VGe2 (space group P6_222); r2SCAN; volume 14 Å³ per atom
Au2GaPb2 (space group Cmc2_1); PBEsol; volume 25 Å³ per atom
Ti3Te4 (space group R-3); PBEsol; shear modulus (Hill average) 9.66 GPa; Young's modulus (Hill average) 26.37 GPa; elastic constant C11 47.95 GPa; elastic constant C12 18.54 GPa; elastic constant C13 29.14 GPa; elastic constant C33 45.61 GPa
Be2F3I (space group Cm); HSE06+D3; mean distance from the F site to its 2 nearest neighbours 1.559 Å
C18H16O4S2 (space group P2_1/c), pressure: 2 GPa; r²SCAN+D3(BJ) (remark: doubtful: the cell isn't fully relaxed); hole mass (harmonic mean over directions) 2.658 m_e
PbGe3S2Te2 (space group R-3m); PBEsol; volume 24 Å³ per atom
MgHg2ZnTe4 (space group P-4m2), in the CdHg2ZnTe4 lattice; PET-MAD-S 1.6+D3(BJ) (machine-learned potential); bulk modulus 41 GPa
KOsOCl4 (space group C2/m), under uniaxial strain of -1.6% in the [010] direction; rev-vdW-DF2; density of states within about 0.2 eV of the Fermi level 0.672 states/eV per atom; spin polarisation near the Fermi level -47.19 %; largest spin moment on one atom 0.489 μB; energy relative to the unstrained cell 4.511 meV/atom; uniaxial stress, positive in tension -4.001 GPa
ordered InP0.25Sb0.75 (space group R3m); PET-OMat-S (machine-learned potential); formation energy -0.1 eV per atom
RbLiSe (space group P4/nmm), under uniaxial strain of +2.4% in the [100] direction; PBEsol; lattice constant c 7.370 Å; density 3.634 g/cm³; mean distance to the nearest neighbour 2.881 Å; shortest distance from Rb to its first shell of neighbours 3.377 Å; longest distance from Rb to its first shell of neighbours 4.046 Å; mean transverse strain -0.575 %
Y4Co4InGa (space group C2), ISPIN = 1; HISS; density of states within about 0.2 eV of the Fermi level 0.403 states/eV per atom; energy relative to the ferromagnetic start 1034 meV per Co atom
C32H34N2O2S2 (space group P-1), pressure: 1.5 GPa; LDA (remark: doubtful); hole mass (harmonic mean over directions) 6.104 m_e
ordered Sn1.5Ge3.5C (space group Cm); PET-OMAD-S (machine-learned potential) (remark: doubtful: it relaxed to a cell whose proportions differ from the given one's by over 8%); lowest optical phonon at the zone centre (negative if imaginary) 18.90 cm⁻¹
Ni2HfSi (space group Pmma); MACE-MPA-0 (machine-learned potential); formation energy -0.6 eV per atom
Au4Zn4Ge (space group I4/mmm); r²SCAN+SOC; formation energy 0.0 eV per atom
HfZrTiN3 (space group Cm); r2SCAN; density of states within about 0.4 eV of the Fermi level 0.344 states/eV per atom; energy relative to the P2/m order -6.210 meV/atom